Simulation summary

Compound & Space group & Case & Method & Remark & Maximum long-time d-shell magnetic moment in the paramagnetic phase [μB] & max. d-shell μ$_{inst}$ [μB] \\
\hline
Co3 Mn1 Sc2 & P$\bar{3}$m1 & constrained to the Sc$_{2}$MnRh$_{3}$ lattice & PBEsol+DMFT & - & 3.705 & 3.836 \\
MnBeSe2 & I-42d & - & PBEsol+DMFT & not the ground state & 4.816 & 4.835 \\
Fe2 O5 Sr1 Y1 & P4/mmm & - & PBEsol+DMFT & - & 4.113 & 4.177 \\
Ga1 Ni2 O6 Sb1 & R3 & - & PBEsol+DMFT & - & 1.878 & 1.913 \\